Simulation summary

| Compound | Space group | Functional | Mean distance d_avg of the 4 nearest atoms from the Si site [Å] |
|---|---|---|---|
| Au2SiS3 | Cc, No. 9 | PBEsol | 2.161 |
| MgSiN2 | Cm, No. 8 | r2SCAN | 1.773 |
| Sr2SiO4 | P21/m | r2SCAN | 1.637 |
| Sc2SnSiO7 | Cm, No. 8 | r2SCAN | 1.640 |